We ran r2SCAN meta-GGA on Cu diffusion along the coincidence interface of Ru(0001) with Si-terminated 3C-SiC(111) (4:3 coincidence cell, rotation angle 30°, SiC strained by 1.4% and 1.4%) (remark: this method missed its lab check; an idealized interface; metastable, as the host can rebuild around the defect) and found that its segregation energy from the energetically most favorable site in bulk ruthenium (negative if exothermic) is -0.73 eV.

We ran RPBE on Ga diffusion along the (10-11)[1-210] symmetric tilt grain boundary in hcp Ru (remark: the same calculation in r2SCAN missed its lab check) and found that its segregation energy from the energetically most favorable site in bulk ruthenium (negative if exothermic) is -0.52 eV.

We ran DFT (PBEsol) on Ga diffusion along the Ru(0001)/Ti-terminated TiN(111) coincidence interface (16:13 coincidence cell, rotation angle 13.9°, TiN strained by 0.3% and 0.3%) (remark: the same calculation in r2SCAN missed its lab check; an idealized interface) and found that its segregation energy from the energetically most favorable site in bulk ruthenium (negative if exothermic) is -0.57 eV.

We ran r2SCAN meta-GGA on Ta diffusion along the coincidence interface of Ru(0001) with Ta-terminated WC-type TaN(0001) (16:13 coincidence cell, rotation angle 13.9°, TaN strained by 2.2% and 2.2%) (remark: this method missed its lab check; an idealized interface; metastable, as the host can rebuild around the defect) and found that its segregation energy from the energetically most favorable site in bulk ruthenium (negative if exothermic) is -0.21 eV.

When Cu diffusion along the coincidence interface of Ru(0001) with O-terminated α-quartz SiO2(0001) (13:4 coincidence cell, rotation angle 13.9°, SiO<sub>2</sub> strained by -0.9% and -0.9%) is calculated with RPBE (remark: the same calculation in r2SCAN missed its lab check; an idealized interface), the segregation energy from the energetically most favorable site in bulk ruthenium (negative if exothermic) is -0.90 eV.